[HSE06] triclinic Ir4BiSb3P4 [No. 1]: V/N = 18.6 Å3/atom
[SCAN] hexagonal CuTaSn [No. 194] (remark: doubtful: it includes the strain energy of another functional's geometry): formation energy = 0.15 eV/atom